r2SCAN gives an O atom (of a hydroxyl; neighbours In at 2.15 Å (which has 6 O), In at 2.23 Å (5 O); H at 0.963 Å; 0.96 Å from the defect) at interstitial H (charge -1; as a hydroxyl; nearest metals In at 2.7 Å, In at 2.8 Å, Ga at 3.2 Å, In at 3.5 Å and Zn at 3.5 Å) in InGaZnO₄ (amorphous, quench rate = 270 K/ps) (remark: such values missed their lab check; a learned potential made the glass; it may ionize in a larger cell; metals trap two of the electrons, and in HSE06 such forms are almost never as stable as charge +1) a NQCC C_Q for ¹⁷O of -7.29 MHz and a quadrupolar asymmetry parameter ηQ of 0.64.